{"compound": "F-transfer step from adsorbed BF3 to the Mo(321) surface, BF3* → BF2* + F*", "method": "rev-vdW-DF2", "d_TS(F-B), breaking bond [Å]": 1.74, "magnitude of the TS imaginary frequency with the slab atoms held fixed [cm⁻¹]": 215, "Bader charge on the adsorbate in the transition state (net) [e]": -1.06, "ZPE difference between transition state and initial state [eV]": -0.05}